Within r²SCAN+rVV10, trigonal BiIn2Te3 (P-3m1) is found to have a magnetic moment of 0.00 μB per atom.